Computed values

Calculations on La on Sn's site in rutile SnO2 in P42/mnm (charge -1) with DFT-PBEsol yield a distance from La to O (the 2 nearest O) of 2.27 Å, a stretching force constant between La and O (the 2 nearest O) of 7.0 eV/Å², a distance from La to O (the 3rd to 4th nearest O) of 2.27 Å, a stretching force constant between La and O (the 3rd to 4th nearest O) of 7.6 eV/Å², a distance from La to O (the 5th to 6th nearest O) of 2.37 Å and a stretching force constant between La and O (the 5th to 6th nearest O) of 4.5 eV/Å².